{"compound": "ZnC4O4·2H2O", "space_group": "C2/c", "system": "neutral O vacancy, site 8f at 0.11 0.13 1.0, O-rich", "method": "r2SCAN", "energy of formation [eV]": 3.55}
{"compound": "cubic CuSbF₆", "space_group": "Fm3̄m", "system": "(1 1 0) surface plane, outermost layer 2 F, subsurface CuSbF₂", "method": "r2SCAN", "scalar surface stress ½ Tr f (positive if tensile) [N/m]": 0.6}
{"compound": "α-AlCuCl₄", "system": "H interstitial", "method": "DD-RSH-CAM", "(+1/0) donor level above the valence band [eV]": 2.98, "(+1/0) donor level below the conduction band [eV]": 4.39, "(0/−1) acceptor level above the valence band [eV]": 4.62, "(0/−1) acceptor level below the conduction band [eV]": 2.75}
{"compound": "argutite (GeO₂)", "system": "Si substituting for Ge adjacent to an O vacancy", "method": "PBE0", "binding energy of the complex (positive means attraction) for Si_{Ge}⁰ + V_{O}⁺² ⇌ (Si_{Ge}-V_{O})⁺² [eV]": 0.25, "binding energy of the complex (positive means attraction) for Si_{Ge}⁰ + V_{O}⁰ ⇌ (Si_{Ge}-V_{O})⁰ [eV]": 0.12}
{"compound": "4H-SiC", "system": "N interstitial", "method": "HSE06", "zero-phonon line energy E_ZPL for capture of a hole by the defect with charge -1 [eV]": 2.08, "d_FC (hole capture, initial charge state -1) [eV]": 1.34, "mean energy of the phonons coupled to hole capture by a centre of charge -1 [meV]": 61, "classical barrier height E_b for nonradiative h⁺ capture at q = -1 [eV]": 0.10}
{"compound": "NbVP", "space_group": "Pnma", "system": "dilute Al solute", "method": "r2SCAN", "remark": "it replaces P", "solution enthalpy at the solid solubility limit [eV]": 0.14, "change in volume on solute incorporation [Å³ per solute atom]": 4.9}
{"compound": "elpasolite FeKCs₂F₆", "system": "(1 0 0) surface plane, outermost layer half a plane of Cs, subsurface F, from the bulk band edges", "method": "r2SCAN+U", "VBM depth below vacuum [eV]": 5.78}
{"compound": "orthorhombic ScCuBaS₃", "space_group": "Cmcm", "system": "Eu substituting for Cu, under the most favorable growth conditions for the defect", "method": "r2SCAN with HSE06 band edges", "remark": "further charges may be stable", "formation energy E_f of the defect with charge +1 for a Fermi level at the top of the valence band [eV]": 2.19}
{"compound": "monoclinic C₁₆H₁₂CoN₆S₂", "space_group": "C2/c", "system": "(1 1 0) surface plane, outermost layer S, subsurface H and CH₂, from the bulk band edges", "method": "HSE06", "electron affinity χ [eV]": 3.02}
{"compound": "monoclinic CaO₂", "space_group": "C2/c", "system": "H interstitial", "method": "HSE06", "(+1/0) donor level above the valence band [eV]": 1.43, "(+1/0) donor level below the conduction band [eV]": 3.88, "(0/−1) acceptor level above the valence band [eV]": 1.76, "(0/−1) acceptor level below the conduction band [eV]": 3.54}
{"compound": "Dy4MgRh", "space_group": "F-43m", "system": "(110) surface, ending in Mg over Rh, 5 Dy and Dy6Mg2Rh2", "method": "r2SCAN", "surface relaxation Δz of the outer Mg atoms (relative to the slab center, outward positive) [Å]": -0.08}
{"compound": "cubic LiSr₂CN₂Br₃", "space_group": "Fd3̄m", "system": "Sr-on-Li antisite defect", "method": "r2SCAN with HSE06 band edges", "remark": "further charges may be stable", "(+1/0) donor level above the valence band [eV]": 4.48, "(+1/0) donor level below the conduction band [eV]": 0.75}